Simulation summary

orthorhombic In2SnGeGa2Se6 (Amm2) | r²SCAN | density of states within about 0.4 eV of the Fermi level: 0.345 states/eV per atom
monoclinic Ir4Fe (C2/m), -2% (001) biaxial strain | HSE | density of states within about 0.4 eV of the Fermi level: 0.498 states/eV per atom | largest spin moment on one atom: 3.498 μB
Cd4Sn2S3Te3 (P3m1) | r²SCAN+rVV10 | density of states within about 0.4 eV of the Fermi level: 0.157 states/eV per atom
monoclinic PtPdCo4 (Cm), without spin polarization | HSE | density of states within about 0.4 eV of the Fermi level: 0.551 states/eV per atom
trigonal NbZrCAs (P-3m1), +1.2% (10-10) biaxial strain | GGA-PBEsol | density of states within about 0.4 eV of the Fermi level: 0.385 states/eV per atom | energy relative to the unstrained cell: 3.588 meV/atom | mean in-plane stress, positive in tension: 3.504 GPa
orthorhombic PdV2 (Cmcm) | GGA-PBEsol | density of states within about 0.4 eV of the Fermi level: 1.075 states/eV per atom | energy relative to the Fmmm order: 30.07 meV/atom
rhombohedral Ni6SiGe (R-3m), +0.5% uniaxial deformation along [0001] | r²SCAN | density of states within about 0.4 eV of the Fermi level: 0.630 states/eV per atom | energy relative to the unstrained cell: 0.260 meV/atom | uniaxial stress, positive in tension: 1.612 GPa
UNi2B2C (I4/mmm), +0.75% uniaxial strain along [110] | GGA-PBEsol | density of states within about 0.4 eV of the Fermi level: 1.004 states/eV per atom | largest spin moment on one atom: 1.017 μB | energy relative to the unstrained cell: 0.723 meV/atom | uniaxial stress, positive in tension: 2.724 GPa
GaSb (Pa-3), +1.6% biaxial strain in the (111) plane | GGA-PBEsol | density of states within about 0.4 eV of the Fermi level: 0.212 states/eV per atom | energy relative to the unstrained cell: 3.855 meV/atom | mean in-plane stress, positive in tension: 1.508 GPa
AgCu2GaS4 (Pmn21), -3% uniaxial strain along [001], other dimensions held | GGA-PBEsol | density of states within about 0.4 eV of the Fermi level: 0.627 states/eV per atom | energy relative to the unstrained cell: 8.072 meV/atom | uniaxial stress, positive in tension: -4.617 GPa
In8O8Te3S (P4/mmm), on the lattice of Bi8O8Te3S | GGA-PBEsol | density of states within about 0.4 eV of the Fermi level: 0.275 states/eV per atom
orthorhombic Si2BiO3 (Cmcm) | MVS | density of states within about 0.4 eV of the Fermi level: 0.231 states/eV per atom
Ca8Ni3Pt (Pm) | GGA-PBEsol | density of states within about 0.4 eV of the Fermi level: 0.731 states/eV per atom
orthorhombic Bi2CoBa (Cmcm), (100)-layered antiferromagnetic order | r²SCAN (remark: doubtful: the run may have ended in a false, metastable or unconverged electronic or spin state) | density of states within about 0.4 eV of the Fermi level: 0.718 states/eV per atom | largest spin moment on one atom: 1.518 μB | energy relative to the ferromagnetic start: 75.99 meV per Co atom
monoclinic BiSn2Pd8 (C2/m), -1.6% uniaxial deformation along [100] | BEEF-vdW | density of states within about 0.4 eV of the Fermi level: 0.451 states/eV per atom
cubic Tl3Pu (Pm-3m) | LDA (VWN) | density of states within about 0.4 eV of the Fermi level: 1.806 states/eV per atom | largest spin moment on one atom: 5.224 μB